Simulation summary

- InS, two-dimensional crystal, biaxial in-plane strain ε = -1.5%: DFT-PBEsol conduction band minimum below the vacuum level 4.33 eV
- WSSe, two-dimensional crystal, uniaxial strain of +3% in the sheet plane, transverse to the shortest primitive vector, no Poisson relaxation: RPBE conduction band minimum below the vacuum level 3.71 eV
- BaSn3O4, two-dimensional crystal: DFT-PBEsol (remark: doubtful) conduction band minimum below the vacuum level 1.17 eV
- Sn2GeS6, two-dimensional crystal, constrained to the Sn2GeSe6 lattice: DFT (LDA) conduction band minimum below the vacuum level 5.76 eV
- MgZnPI, two-dimensional crystal, uniaxial strain ε_yy = +1%, y in-plane and ⊥ shortest lattice vector: PBE+D3(BJ) (remark: doubtful) conduction band minimum below the vacuum level 2.18 eV
- MoSeTe, sheet, +3.6% biaxial strain in its plane: HSE06@PBE conduction band minimum below the vacuum level 3.96 eV
- Sb2Se2Te, sheet: DFT-HSE06 (remark: doubtful) conduction band minimum below the vacuum level 4.81 eV
- As2Se3, two-dimensional crystal, uniaxial strain ε_yy = -1.2%, y in-plane and ⊥ shortest lattice vector: DFT-r2SCAN conduction band minimum below the vacuum level 4.50 eV
- NaBiCl4, two-dimensional crystal: DFT-PBE conduction band minimum below the vacuum level 4.67 eV
- HfZrSe4, two-dimensional crystal, uniaxial strain of +1.5% parallel to the shortest primitive vector: DFT-PBE conduction band minimum below the vacuum level 5.15 eV
- Sc2SeTe2, two-dimensional crystal: HSEsol (remark: doubtful) conduction band minimum below the vacuum level 4.51 eV
- ScGe2SbS5, sheet, +2% biaxial strain in its plane: DFT-PBEsol (remark: doubtful) conduction band minimum below the vacuum level 5.83 eV
- WSe2, two-dimensional crystal: DFT (LDA) conduction band minimum below the vacuum level 3.67 eV
- WMoS4, sheet, +0.75% uniaxial strain in its plane, at right angles to a shortest lattice vector: DFT-PBE conduction band minimum below the vacuum level 4.04 eV
- Ba3SnO4, two-dimensional crystal, uniaxial strain of -1% parallel to the shortest primitive vector: LAK (remark: doubtful) conduction band minimum below the vacuum level 3.32 eV
- SnSSe, two-dimensional crystal, biaxial in-plane strain ε = +1.2%: DFT-HSE06 (remark: doubtful) conduction band minimum below the vacuum level 4.88 eV
- GaSe, two-dimensional crystal: DFT-PBE conduction band minimum below the vacuum level 4.03 eV
- GeI2, two-dimensional crystal: DFT-PBE conduction band minimum below the vacuum level 3.87 eV
- WSeTe, two-dimensional crystal, biaxial in-plane strain ε = +1.6%: HSE06@PBE (remark: doubtful) conduction band minimum below the vacuum level 3.77 eV
- InGaSe2, two-dimensional crystal: PBEsol+D3 (remark: doubtful) conduction band minimum below the vacuum level 4.28 eV
- Sn3GeS8, two-dimensional crystal, uniaxial strain of +2% parallel to the shortest primitive vector: DFT-PBEsol conduction band minimum below the vacuum level 5.60 eV
- ZrSeTe, two-dimensional crystal, biaxial in-plane strain ε = +2%: PW91 conduction band minimum below the vacuum level 4.88 eV
- GeBiInTe4, sheet: DFT (LDA) (remark: doubtful) conduction band minimum below the vacuum level 5.23 eV
- InTe, two-dimensional crystal, constrained to the InSe lattice: DFT-PBE conduction band minimum below the vacuum level 3.78 eV
- HfS2, sheet, +2.25% biaxial strain in its plane: MS2 conduction band minimum below the vacuum level 5.01 eV
- BiSbSe3, two-dimensional crystal, biaxial in-plane strain ε = -1.2%: DFT-PBE conduction band minimum below the vacuum level 4.90 eV
- MoSe2, two-dimensional crystal: DFT-PBEsol conduction band minimum below the vacuum level 3.79 eV
- MoSSe, two-dimensional crystal, uniaxial strain of +1.6% in the sheet plane, transverse to the shortest primitive vector, no Poisson relaxation: HSE06@PBE (remark: doubtful) conduction band minimum below the vacuum level 3.98 eV
- Sb2S3, two-dimensional crystal: HSE06@PBE conduction band minimum below the vacuum level 5.01 eV
- GeSb2Se4, two-dimensional crystal: DFT-PBE (remark: doubtful) conduction band minimum below the vacuum level 4.84 eV
- BiOI, two-dimensional crystal: PBE0@PBE conduction band minimum below the vacuum level 4.01 eV
- PtTe2, two-dimensional crystal, biaxial in-plane strain ε = +4%: revPBE conduction band minimum below the vacuum level 4.15 eV